First-principles data

An O atom (bonded to 1 In, 1 Ga and 1 Zn; 2.95 Å from the defect) at interstitial H (charge -1; as H on metal; nearest metals Zn at 1.6 Å, Zn at 1.8 Å, Ga at 3.0 Å, Zn at 3.4 Å and Zn at 3.4 Å) in a-InGaZnO4 model prepared by cooling at 3 K/ps was studied in LAK on r2SCAN geometries (remark: such values missed their lab check; a learned potential made the glass; usually not the lowest form at this charge; includes a lasting rearrangement of the glass), where its ¹⁷O quadrupolar coupling constant C_Q equals 5.18 MHz.